Calculated properties

With DFT (r2SCAN), we obtain for KAlO₂ (potassium metaaluminate) (I-42d) a mean clamped-ion dielectric constant of 2.582, a long-wavelength index of refraction (isotropic average) of 1.607 and a refractive index difference n_e − n_o of -0.005. In the lab, KAlO2 (cubic, Fd-3m) shows a refractive index of 1.603 (single crystal, at 589 nm).

With r2SCAN+D3(BJ)-ATM, we obtain for RbLiMoO₄ (lithium rubidium molybdate) (I-4) a lowest ω_opt(Γ) (< 0 if imaginary) of 80.07 cm^-1, a mean clamped-ion dielectric constant of 2.561, a long-wavelength index of refraction (isotropic average) of 1.600 and a refractive index difference n_e − n_o of 0.011.

With DFT-PBEsol, we obtain for CuInSSe (I2₁2₁2₁) (-2.25% uniaxial strain along [001], other dimensions held) a strain energy E_s of 3.218 meV/atom and a uniaxial stress (+ tensile, − compressive) of -2.077 GPa.

With DFT-PBEsol, we obtain for AgSiSb (R3m) a compression modulus of 48 GPa.

With r2SCAN+D3(BJ), we obtain for La₂TeSeCl₂ (Pmm2) a highest Γ-point phonon frequency of the simulation cell of 213.9 cm^-1.

With HISS, we obtain for Ti₆In₂N (Fm-3m) a calculated band-gap energy of 0.00 eV.

With MACE-MPA-0 (machine-learned potential), we obtain for La2Cu (Pnnm) a volume of 31.5 Å³/atom.

Calculations on WNb₂Rh₃ (P4/mmm) with v2-sregTM yield a near-Fermi-level density of states (DOS, window half-width ≈ 0.2 eV) of 0.780 states/eV per atom.

With PET-OMat-S (machine-learned potential), we obtain for WPt₄Al₃ (P4/mmm) a compression modulus of 207 GPa.

Calculations on BaZnSiGe2 (I4mm) with DFT-PBEsol yield a compression modulus of 64 GPa.

With DFT (r2SCAN), we obtain for Zn5CdTe6 (P31m) a unit-cell edge length a of 7.559 angstrom, a unit-cell edge length c of 7.181 angstrom, a ρ of 5.631 g/cm^3 and an average nearest-neighbour interatomic distance of 2.660 angstrom.

With PET-OMat-S (machine-learned potential), we obtain for Nb₃CrMo₄ (P4/mmm) a Hill shear modulus of 68.01 GPa, a polycrystalline Young's modulus (Hill) of 185.1 GPa, an elastic stiffness coefficient c11 of 363.1 GPa, an elastic stiffness coefficient c12 of 152.7 GPa, an elastic stiffness coefficient c13 of 150.9 GPa and an elastic stiffness coefficient c33 of 363.4 GPa.

With DFT-PBEsol, we obtain for Al4NAs3 (Amm2) (+1.5% biaxial strain in the (001) plane) a calculated band-gap energy of 0.00 eV.

Calculations on NaGdSe2 (R-3m) (-2.4% biaxial strain in the (0001) plane) with DFT (r2SCAN) yield a lowest ω_opt(Γ) (< 0 if imaginary) of 111.9 cm^-1.

Calculations on BaAuSn (P6₃/mmc) (+1.5% biaxial strain in the (11-20) plane) with DFT-PBEsol yield a near-Fermi-level density of states (DOS, window half-width ≈ 0.2 eV) of 1.040 states/eV per atom, a strain energy E_s of 2.125 meV/atom and an average of the two in-plane principal stresses (tension taken as positive) of 0.696 GPa.

With rev-vdW-DF2, we obtain for CdI2-type silicon(IV) sulfide (P-3m1) a total energy with respect to the I-42d structure of 56.42 meV/atom.

Calculations on MoWTe4 (P-6m2) (1 + 1 superlattice) with r2SCAN+rVV10 yield a formation energy per atom of -0.19 eV/atom.

With DFT-PBEsol, we obtain for KSr₂O₆I (R-3) a static relative permittivity of 10.2.

Calculations on Y₈Si₅C (I-4) (-1.2% biaxial strain in the (001) plane) with PET-OMat-S (machine-learned potential) yield a lowest ω_opt(Γ) (< 0 if imaginary) of -42.38 cm^-1.

Calculations on Rb2CdF2I2 (I4/mmm) (-1% biaxial strain in the (001) plane) with DFT-PBEsol (remark: without LO-TO splitting) yield a top zone-centre optical mode of 222 cm^-1.

Calculations on Ba₂AlIn₃O₈ (P3) with DFT-PBEsol yield a formation energy per atom of -2.08 eV/atom.

Calculations on Bi₃S₃O₂ (I4/mmm) (+0.8% biaxial strain in the (001) plane) with r2SCAN+D3(BJ) yield a calculated smallest valence-to-conduction band gap at the same k-point of 0.532 eV.

With hybrid DFT (HSE06), we obtain for Cd₂Zn₂SeTe₃ (R3m) a calculated band-gap energy of 1.37 eV.

Calculations on Mg6SnS8 (Fm-3m) with DFT-PBEsol yield a compression modulus of 65 GPa.

Calculations on Sc₂Zr₃N₄ (P-3m1) with r2SCAN+rVV10 yield a calculated band-gap energy of 0.00 eV.

Calculations on ordered CdSe₀.₅S₀.₅ (C2/m) with rVV10 yield a near-Fermi-level density of states (DOS, window half-width ≈ 0.2 eV) of 0.182 states/eV per atom.

Calculations on BaPtSi₃ (I4mm) with RPA@r2SCAN yield a formation energy per atom of -0.60 eV/atom.

Calculations on Y10ZnIn (I4/mmm) with hybrid DFT (HSE06) yield a formation energy per atom of -0.14 eV/atom.

Calculations on Mg₂CdI₆ (C2/m) with rVV10 yield a lowest ω_opt(Γ) (< 0 if imaginary) of 34.96 cm^-1.

With DFT-PBEsol, we obtain for LiInTe₂ (lithium indium ditelluride) (P-3m1) a volume of 26.1 Å³/atom.

With MS-PBEl, we obtain for Ca₄GeP (P4/mmm) a near-Fermi-level density of states (DOS, window half-width ≈ 0.2 eV) of 0.392 states/eV per atom.

With DFT-PBEsol, we obtain for TiNiCo₄ (F-43m) an elastic stiffness coefficient c44 of 94.73 GPa, a largest local magnetic moment (spin contribution) of 1.357 μB, a Poisson's ratio from the Hill-averaged bulk and shear moduli of 0.311, a longitudinal sound velocity v_l (polycrystalline) of 6.152 km/s, a transverse wave speed c_T in a polycrystalline solid of 3.223 km/s and an elastic Debye temperature θ_D of 476.9 K.